Within HSE, interstitial hydrogen in a monoclinic HfO$_2$(010) stack between TiN(001) electrodes, enriched by 3.7 O per nm² (defect in the m-HfO$_2$ layer, 10.9 Å away from the electrode's terminating plane at interface 1, at a density of 9.4 × 10¹³ cm⁻²) (remark: one site in one model) is found to have an equilibrium defect charge state at the electrode's Fermi level of 1 e, a defect-to-electrode electron transfer (Bader charge analysis) of 0.59, a nearest-neighbor distance of the H atom, to O of 0.970 Å and a net atomic charge of H from Bader analysis of 0.60 e.